DFT results

With r²SCAN+rVV10, we obtain for orthorhombic NpSe4Sr2 (space group Pbam, orthorhombic) an electric field gradient (EFG) V_zz at strontium nuclei of 3.34 ×10²¹ V/m², a η_Q(Sr) of 0.87, an absolute value of the nuclear quadrupole coupling constant of strontium of 24.6 MHz and a highest zero-field quadrupole resonance frequency of the Sr nuclei of 3.84 MHz.
With DFT (r2SCAN), we obtain for NiRh6Ir2 (space group P-1) a density of states at the Fermi level with spin-orbit coupling of 1.29 per eV per atom and a binding energy per atom relative to free atoms (SOC included) of 5.40 eV/atom.
Calculations on TmH2 (space group Fm-3m) with DFT (r2SCAN) yield a formation energy per atom of -0.81 eV/atom. Measurements on it find a formation enthalpy of -53.8 kcal/mol (from dissociation pressures).
Calculations on orthorhombic AgAl4PtY2 (space group Amm2, orthorhombic) with DFT (r2SCAN) yield a volume-specific absorption cross-section σ_abs/V of a small sphere in H₂O (400–700 nm) of 15 μm²/μm³ and a volume-specific absorption cross-section σ_abs/V of a small sphere in H₂O (700–1350 nm) of 4.3 μm²/μm³.
Calculations on Lu(IO3)F2 (space group C2) with DFT (r2SCAN) yield a CBM effective mass of 2.20 m_e.
Calculations on Ta2Nb10Sn3As (space group Pmmm) with DFT (r2SCAN) yield an elastic stiffness C44 of 45.5 GPa, an elastic stiffness C55 of 46.2 GPa and an elastic stiffness C66 of 43.9 GPa.
Calculations on K3HgMn2Cl9 (space group P-3m1) with r²SCAN+U+rVV10 yield a T_N of 50 K, a T_MFA of 98 K, a Weiss temperature of -177 K, a magnon bandwidth of 13 meV, a maximum magnon velocity v_max of 8.4 km/s and a lowest spin-wave speed c_min of 2.3 km/s.
With r²SCAN+rVV10, we obtain for tetragonal Br3Ca2SbYb (space group P4/mmm, tetragonal) a number of electrons in occupied 5d states per Yb atom of 1.3, a band center ε_5d − E_VBM of occupied Yb states of -4.70 eV, a number of electrons in occupied 4f states per Yb atom of 13.9, a band center ε_4f − E_VBM of occupied Yb states of -0.10 eV, a number of electrons in occupied 5s states per Sb atom of 1.6 and a band center ε_5s − E_VBM of occupied Sb states of -9.66 eV.